DFT results

At the ωB97M-V//ωB97X-D3(BJ) level, the gas-phase dissociation SiF3(NEtMe) → SiF3 + NEtMe (remark: not checked against measurements) shows a bond dissociation energy at 0 K of 4.56 eV.

According to PBEsol ΔSCF on r2SCAN+rVV10 geometries, a surface Ir atom (bonded to O and 9 Ir, and to O of the adsorbate; 1.1 Å below the adsorbate-free surface's top heavy atom; one of 2 alike) beside adsorbed atomic O on Ir(111) with a quarter monolayer of O adsorbed at fcc hollows in a (2×2) pattern (coverage 0.98 per nm²) has a core-level Ir 4f7/2 binding energy (from the Fermi level, calibrated to one measured line) of 61.01 eV and a core-level Ir 4f7/2 binding-energy shift (relative to the substrate's own line) of 0.20 eV.

At the HSE06 level, interstitial F in InGaZnO4 [P2/m] (Ga and Zn ordered in rows, charge +2, spin 3/2, about Cs symmetry, nucleus: O with 2 Ga at 1.82 to 2.10 Å and 2 Zn at 2.14 to 2.17 Å, 2.32 Å from the atom with the most spin) shows a principal ¹⁷O hyperfine value (smallest in size) of 5.91 MHz, a principal ¹⁷O hyperfine value (middle in size) of 6.29 MHz, a principal ¹⁷O hyperfine value (largest in size) of -47.4 MHz and a core-polarization part of the isotropic ¹⁷O hyperfine coupling of 15.6 MHz.

At the ωB97M-V/C-PCM//B3LYP-D4 level, the aqueous oxidation of the Si-H bond of SiH(SiH3)2-H (a cluster model of silicon) by H2O2 with HF (3 further explicit waters, etchant at 1 mol/L, its parts already together, one-step oxidation) (remark: this method missed its lab check; B3LYP-D4 and ωB97M-V disagree, so the saddle may be misplaced; probably too high, as this functional overestimates saddles with a long O-O bond) shows a Gibbs energy barrier at 25 °C (largest rise from the reactants or any minimum reached first) of 166.5 kJ/mol and a log10 of the Eyring rate per bond in s⁻¹ (25 °C, 1 mol/L of preassociated etchant) of -16.4.

At the rev-vdW-DF2 level, the band of the antisymmetric N-C stretch of CH3 bonded to N (mixed with the skeletal bend at Si bonded to C, two N and O; the higher in wavenumber of 2 such; one mode per cell) at the reacting site after the step O-H* + SiMe2(NMe2)2 → O-SiMe(NMe2)2* + CH4 on (101) surface of α-cristobalite SiO$_{2}$ with 4.9 Q³ silanols/nm² (1.6 nm² cell) (remark: such values missed their lab check in r2SCAN+rVV10; the product may have lower forms) shows a harmonic wavenumber of 1179 cm-1.

According to RPBE//rev-vdW-DF2, the reaction Ni(dmap)2* → Ni(CH3N(CH3)CHCH(CH3)O)(dmap)* + H* on Ni/Si-terminated NiSi(111) precovered with 2.6 Si per nm² (1.54 nm² cell, dmap: 1-dimethylamino-2-propoxide) (remark: it binds differently on the clean surface) has an energy of the transition state less that on the clean surface, both relative to the gas of 0.46 eV.

At the r2SCAN level, a N-on-O substitution paired with a S-on-O substitution (N$_{O}$–S$_{O}$) in monoclinic hafnium(IV) oxide [P2$_{1}$/c] (charge +1, on the O site with 3 Hf at 2.04 to 2.14 Å, atom: S with 1 N at 1.72 Å and 5 Hf at 2.42 to 3.27 Å, part of the defect) shows a Bader charge of S (ground state) of -0.34 e.

At the RPBE//r2SCAN+rVV10 level, the reaction Mg* + 2 Cl* + 2 Hacac(g) → Mg vacancy + Mg(acac)2(g) + 2 HCl(g) at a top Mg atom (originally bonded to 5 Cl) on MgCl2(10-14) (1.56 nm² cell) (remark: r2SCAN+rVV10 missed its lab check on which materials etch) shows an overall reaction energy per atom removed of 1.12 eV.

According to PBEsol + Boltzmann transport with a constant mean free path, A15 Nb3Al [Pm-3n] (r2SCAN structure) (remark: not checked against measurements; the lattice has imaginary phonons at 295 K in one or more functionals) has a transverse orbital magnetoresistance Δρ/ρ (averaged over three axes, with field times mean free path at 100 T nm) of 4.8 %, a transverse orbital magnetoresistance Δρ/ρ (averaged over three axes, with field times mean free path at 1000 T nm) of 88 %, a longitudinal orbital magnetoresistance Δρ/ρ (averaged over three axes, with field times mean free path at 100 T nm) of 1.8 % and a longitudinal orbital magnetoresistance Δρ/ρ (averaged over three axes, with field times mean free path at 1000 T nm) of 18 %.

According to ωB97M-V/SMD//B3LYP-D4, Ge-Ge bond cleavage by F⁻ in the germanium cluster model GeH$_{2}$F-GeH$_{3}$ in water (3 further explicit waters, etchant at 1 mol/L, direct path with no adduct) (remark: this method missed its lab check) has an electronic energy of the reactant complex relative to the separated reactants of -27.0 kJ/mol, an electronic energy of the first transition state relative to the separated reactants (Ge-F forms, Ge-O forms and Ge-Ge breaks) of 70.2 kJ/mol, an electronic energy of the intermediate relative to the separated reactants (with the bond broken and a new group on the center) of 47.4 kJ/mol, an electronic energy of the second transition state relative to the separated reactants (H transfer) of 65.8 kJ/mol and an electronic energy of the product complex relative to the separated reactants of -49.9 kJ/mol.

At the HSE06 level, tetragonal Hf$_{2}$Al [I4/mcm] (r2SCAN structure) shows a ballistic conductance per area (across the (001) plane) of 0.702 ×10¹⁵ S/m², a ballistic conductance per area (across the (100) plane) of 0.398 ×10¹⁵ S/m², a ballistic conductance per area (across the (110) plane) of 0.394 ×10¹⁵ S/m², a ballistic conductance per area (across the (101) plane) of 0.635 ×10¹⁵ S/m² and a ballistic conductance per area (across the (111) plane) of 0.584 ×10¹⁵ S/m².

According to optB88-vdW//r2SCAN+rVV10, tricarbonyl(trimethylenemethane)ruthenium adsorbed on a full inhibitor layer of pivalic acid (bound by tBuCOOH → C5H9O2* + ½ H2; 3.4 per nm²) on clean Cu(111) (1.48 nm² cell) (remark: not checked against measurements) has a molecular adsorption energy (negative if bound) of -0.60 eV.

According to optB88-vdW//rev-vdW-DF2, SiCl adsorbed on Mo(321) (1.11 nm² cell) has a mean formation energy per adsorbate (7.2 per nm², against SiH4(g), HCl(g) and H2(g)) of -2.41 eV, a mean formation energy per adsorbate (9.0 per nm², against SiH4(g), HCl(g) and H2(g)) of -2.16 eV and a mean formation energy per adsorbate (9.9 per nm², against SiH4(g), HCl(g) and H2(g)) of -2.02 eV.

At the PBE0-D3(BJ) level, gaseous [Zn(NiPr2)2]2 shows a dipole moment of 0.37 D, a HOMO energy of -5.00 eV, a theoretical HOMO-LUMO gap of 4.75 eV, a zero-point energy of 2050.7 kJ/mol, a standard entropy at 298 K of 982 J/(mol K) and a harmonic wavenumber of the strongest infrared band of 3125 cm-1.

At the r2SCAN level, orthorhombic BaIrIn$_{2}$ [Cmcm] (r2SCAN structure, axes a < c < b) shows a ballistic conductance per area (across the (001) plane) of 0.373 ×10¹⁵ S/m², a ballistic conductance per area (across the (100) plane) of 0.411 ×10¹⁵ S/m², a ballistic conductance per area (across the (010) plane) of 0.235 ×10¹⁵ S/m², a ballistic conductance per area (across the (110) plane) of 0.395 ×10¹⁵ S/m², a ballistic conductance per area (across the (101) plane) of 0.404 ×10¹⁵ S/m² and a ballistic conductance per area (across the (011) plane) of 0.354 ×10¹⁵ S/m².

At the optB88-vdW//rev-vdW-DF2 level, the Cp-covered Al$_{3}$Ti(110) surface terminated by Al (1.4 nm² cell) (remark: not checked against measurements; lies above a mixture of thinner and denser layers in rev-vdW-DF2) shows a mean formation energy per adsorbate (5.0 per nm², against CH4(g) and H2(g)) of 5.81 eV.

At the r2SCAN+rVV10 level, the reaction Hf(NMe2)4 → Hf(NMe2)3* + NMe2* (Hf(NMe2)4 = tetrakis(dimethylamido)hafnium) on Ru(0001)-(2×2)-O (0.25 ML, hcp sites) (1.01 nm² cell) (remark: not checked against measurements) shows a reaction energy (from the separated reactants to the adsorbed products, with the surface annealed) of -2.98 eV.

At the rev-vdW-DF2 level, the reaction Ni(PF$_{3}$)* → Ni* + PF$_{3}$* on Al/Ni-terminated NiAl(110) (remark: an earlier saddle may be higher; the saddle is mainly another motion than the bond's breaking) shows a Ni-F distance in the transition state (breaking bond) of 2.41 Å, a magnitude of the transition state's imaginary frequency (rigid slab) of 60 cm-1, a net Bader charge on the adsorbate in the transition state of -0.88 e and a zero-point correction to the forward barrier of -0.03 eV.

At the scalar-relativistic PBE0 level, an isolated pair of neutral P and Os atoms (lowest electronic state found, relative to the separate atoms) (remark: not checked against measurements) shows an interaction energy (0.6 Å apart) of 877.5 eV, an interaction energy (0.7 Å apart) of 517.8 eV and an interaction energy (0.8 Å apart) of 316.5 eV.

According to r2SCAN+rVV10, wurtzite ZnO containing 16.7 at.% strontium relative to total cations (stress-free, one quasi-random Zn40Sr8O48 cell) has a volume per cation site of 25.61 Å³, a c/a ratio of 1.584 and a mean internal parameter u of 0.3849.

According to ωB97M-V//ωB97X-D3(BJ), the gas-phase dissociative ionization e⁻ + RuCpEt(CO) → RuEt(CO) + Cp⁺ + 2 e⁻ (remark: not checked against measurements) has a thermochemical threshold energy at 0 K of 12.42 eV.

At the RPBE on r2SCAN geometries level, Co diffusion via vacancies in orthorhombic Mo$_{2}$C (molybdenum hemicarbide) [Pbcn] (on Mo's site, paired with a vacancy of Mo, axes a < c < b) (remark: the same calculation in r2SCAN missed its lab check; a lower path may be missing) shows an activation energy of diffusion at a fixed vacancy concentration of 2.26 eV.

At the r2SCAN-D4//ωB97X-D3(BJ) level, the gas-phase ion-pair formation e⁻ + PO2Br → POBr⁺ + O⁻ + e⁻ (remark: not checked against measurements) shows a thermochemical threshold energy at 0 K of 14.01 eV.

According to scalar-relativistic r2SCAN, an isolated pair of neutral Ge and Sb atoms (lowest electronic state found, positive if the Sb end is positive) has a dipole moment (0.7 Å apart) of -0.48 D, a dipole moment (0.8 Å apart) of -0.38 D, a dipole moment (0.9 Å apart) of -0.03 D, a dipole moment (1 Å apart) of 0.31 D, a dipole moment (1.1 Å apart) of 0.45 D and a dipole moment (1.2 Å apart) of 0.45 D.